DFT results

Compound	System	Method	Remark	Shortest W-Ni contact [Å]	Shortest W-Si contact [Å]	Tungsten solute charge by Bader partitioning [e]	Normal expansion relative to the clean grain boundary [Å]
W replacing Si at a (011) twin boundary in NiSi (MnP-type)	3.01 solute atoms per nm²	r2SCAN	the solute changed the boundary's structure	2.51	2.62	0.70	0.19